bare Ru(0001), surface Ru atom (bonded to 9 Ru, and to Br of the adsorbate; level with the adsorbate-free surface's top heavy atom; one of 6 alike) beside reacted Br2 (split into 2 × Br (on Ru)), coverage 0.99 per nm² / r2SCAN on r2SCAN+rVV10 geometries (remark: other products may be lower) / Bader charge on Ru in the ground state 0.04 e / final-state Bader charge of Ru, including the core-hole charge -0.24 e / initial-state Ru 3d5/2 CLS range over like atoms (max − min) 0.10 eV
clean RuAl(110) surface, surface Ru atom (bonded to 6 Al and 4 Ru, and to C of the adsorbate; 0.1 Å above the adsorbate-free surface's top heavy atom) beside intact adsorbed CO, θ = 1.00 nm⁻² / r2SCAN on r2SCAN+rVV10 geometries / Bader charge on Ru in the ground state -1.50 e / final-state Bader charge of Ru, including the core-hole charge -1.44 e
cubic NTi (Fm-3m), vacancy-mediated migration of ruthenium, substitutional on the N site, paired with V_N / r²SCAN / net Bader charge of the Ru atom in the transition state -1.14 e / Ru magnetic moment at the saddle point 0.0 μB / relaxation volume ΔV_rel at the transition state 20.1 Å3 / minimum Ru-N distance at the transition state 2.05 angstrom / minimum Ru-Ti distance at the transition state 2.18 angstrom
free-standing defect-free h-BN monolayer with one Ru adatom, at 4% biaxial tensile strain, relaxed adsorption geometry / r2SCAN+rVV10 / Bader charge of Ru 0.26 e / atomic moment of ruthenium by Hirshfeld analysis 1.85 μB / spin moment of the whole cell (N↑ − N↓) 2 μB / shortest ruthenium–boron distance 2.27 angstrom / shortest ruthenium–nitrogen distance 2.34 angstrom
trigonal NNb2 (P-31m), point defect Ru_Nb / r²SCAN / Bader charge on Ru -0.26 e / μ(Ru) 0.0 μB / Ω_rel -2.9 Å3 / closest Ru-N contact 2.08 angstrom
cubic HfN (Fm-3m), vacancy-mediated migration of ruthenium, substitutional on the N site, paired with V_N / r²SCAN / ruthenium Bader net charge in the minimum-energy state -2.12 e / Ru magnetic moment in the lowest-energy configuration 0.0 μB / defect-induced volume change upon relaxation, lowest-energy state 15.9 Å3 / nearest ruthenium-hafnium separation in the lowest-energy state 2.39 angstrom
hexagonal NV (P-6m2), vacancy-mediated migration of ruthenium, on the V sublattice, in a pair with one V vacancy / r²SCAN / net Bader charge of the Ru atom in the transition state 0.88 e / Ru magnetic moment at the saddle point 0.01 μB / relaxation volume ΔV_rel at the transition state 4.9 Å3 / minimum Ru-N distance at the transition state 2.03 angstrom
amorphous SiO2 with 4.1 OH groups/nm², Ru atom (in a molecule with no bond to the surface; bonded to 8 C) of intact adsorbed RuCpEt(CO)2, θ = 0.69 nm⁻² / r2SCAN on r2SCAN+rVV10 geometries (remark: one small patch, and a learned potential made the glass; the surface is metastable, as it has a lower form) / Bader charge on Ru in the ground state 0.76 e / final-state Bader charge of Ru, including the core-hole charge 0.41 e / Bader electrons gained by the adsorbate upon core-hole creation (overestimates the charge transfer) 0.05
one ruthenium atom on an unsupported 1H-WS2 monolayer with two neighbouring columns of sulfur removed, relaxed adsorption geometry / r2SCAN+rVV10 / Bader charge of Ru 0.05 e / atomic moment of ruthenium by Hirshfeld analysis 1.76 μB / spin moment of the whole cell (N↑ − N↓) 2 μB / shortest ruthenium–tungsten distance 2.50 angstrom / shortest ruthenium–sulfur distance 2.66 angstrom
single Ru atom on suspended single-layer 1T-TiS2 with one V_S in the top face, landing site for approach from below / r2SCAN+rVV10 / Bader charge of Ru -0.02 e / atomic moment of ruthenium by Hirshfeld analysis 0.44 μB / spin moment of the whole cell (N↑ − N↓) 0.06 μB / shortest ruthenium–sulfur distance 2.21 angstrom / shortest ruthenium–titanium distance 2.64 angstrom
adsorbate-free Cu(111), Ru atom (bonded to 4 O, and to Cu of the surface) of intact adsorbed RuO4, θ = 1.14 nm⁻² / r2SCAN on r2SCAN+rVV10 geometries / Bader charge on Ru in the ground state 1.68 e / final-state Bader charge of Ru, including the core-hole charge 1.27 e / Bader electrons gained by the adsorbate upon core-hole creation (overestimates the charge transfer) 1.05
CuAl2 (I4/mcm), Ru migration by the vacancy mechanism, on Al's site, paired with a vacancy of Al / r²SCAN / ruthenium Bader net charge in the minimum-energy state -1.76 e / Ru magnetic moment in the lowest-energy configuration 0.0 μB / defect-induced volume change upon relaxation, lowest-energy state -8.8 Å3 / nearest ruthenium-aluminum separation in the lowest-energy state 2.45 angstrom / nearest ruthenium-copper separation in the lowest-energy state 2.71 angstrom
interstitial Ru in amorphous La2O3, charge +3 e, most stable site in each amorphous cell, cell-averaged / r²SCAN (remark: a learned potential made the glass) / Bader charge of Ru 1.35 e / spin moment of the whole cell (N↑ − N↓) 2.3 μB
bare Mo(110), Ru atom (in C8H10O2Ru; bonded to 6 C, and to 2 Mo of the surface) of reacted tricarbonyl(2,3-dimethylbutadiene)ruthenium (split into C8H10O2Ru (on Mo) and CO (on Mo)), coverage 0.89 per nm² / r2SCAN on r2SCAN+rVV10 geometries (remark: other products may be lower) / Bader charge on Ru in the ground state 0.37 e / final-state Bader charge of Ru, including the core-hole charge 0.02 e / Bader electrons gained by the adsorbate upon core-hole creation (overestimates the charge transfer) 0.99
an extra Ru atom in hydrogenated amorphous silicon carbonitride (SiCN:H) with 21% H, charge +1, mean over cells' lowest sites / r²SCAN (remark: the glass is a bond-switching model; the guest binds to a flaw of the glass in some cells) / Bader charge of Ru 0.31 e / spin moment of the whole cell (N↑ − N↓) 1 μB
single Ru atom on suspended single-layer 1T-HfSe2 with one V_Se in the top face, landing site for approach from below / r2SCAN+rVV10 / Bader charge of Ru -0.65 e / atomic moment of ruthenium by Hirshfeld analysis 0.00 μB / spin moment of the whole cell (N↑ − N↓) 0 μB / shortest ruthenium–selenium distance 2.44 angstrom / shortest ruthenium–hafnium distance 2.59 angstrom
an extra Ru atom in amorphous LaAlO3, charge +2, mean over cells / r²SCAN (remark: a learned potential made the glass) / atoms-in-molecules charge of Ru in the pre-migration state 1.02 e / total spin magnetic moment at the initial NEB endpoint 2 μB / nearest-neighbor distance of Ru in the initial state of migration 1.98 angstrom / host strain energy at the start of the migration path 3.62 eV
extra Ru atom in porous organosilicate glass (SiCOH) with two methyl groups to three Si, charge +1 e, most stable site in each amorphous cell, cell-averaged / r²SCAN (remark: the glass is a bond-switching model) / Bader charge of Ru 0.78 e / spin moment of the whole cell (N↑ − N↓) 3 μB
gaseous (benzene)(1,3-cyclohexadiene)ruthenium (Ru(C6H6)(chd)), Ru atom (bonded to 10 C), isolated, in vacuum / r2SCAN on r2SCAN+rVV10 geometries / Bader charge on Ru in the ground state 0.61 e / final-state Bader charge of Ru, including the core-hole charge 0.32 e
bare Ir(111), Ru atom (in O3Ru; bonded to 3 O, and to Ir of the surface) of reacted RuO4 (split into O3Ru (on Ir) and O (on Ir)), coverage 0.98 per nm² / r2SCAN on r2SCAN+rVV10 geometries (remark: other products may be lower) / Bader charge on Ru in the ground state 1.50 e / final-state Bader charge of Ru, including the core-hole charge 1.06 e / Bader electrons gained by the adsorbate upon core-hole creation (overestimates the charge transfer) 1.14
cubic Ta (Im-3m), interstitial ruthenium (Ru_i) diffusion / r²SCAN / net Bader charge of the Ru atom in the transition state -1.48 e / Ru magnetic moment at the saddle point 0.0 μB / relaxation volume ΔV_rel at the transition state 22.5 Å3 / minimum Ru-Ta distance at the transition state 2.29 angstrom
a-SiO2 between two Ru(0001) contacts (1.1 extra O/nm²), Ru atom (bonded to 1 F at 2.42 Å and 9 Ru at 2.57 to 2.77 Å; bonded to the added F; in the electrode's outer plane) at F on O's site (2.4 Å into the amorphous SiO2 from the electrode's outer plane) in a stack / r²SCAN (remark: one small model of the interface) / Bader charge on Ru in the ground state 0.07 e
adsorbate-free β-Si3N4(0001), Ru atom (bonded to H and 9 C, and to Si of the surface) of intact adsorbed RuCp2, θ = 0.67 nm⁻² / r2SCAN on r2SCAN+rVV10 geometries (remark: the surface is metastable, as it has a lower form; partly dissociated, with a bond stretched by over 18%) / Bader charge on Ru in the ground state 0.49 e
cubic NZr (Fm-3m), vacancy-mediated migration of ruthenium, substitutional on the Zr site, paired with V_Zr / r²SCAN / net Bader charge of the Ru atom in the transition state 0.00 e / Ru magnetic moment at the saddle point 0.0 μB / relaxation volume ΔV_rel at the transition state 3.5 Å3 / minimum Ru-N distance at the transition state 2.04 angstrom / minimum Ru-Zr distance at the transition state 2.60 angstrom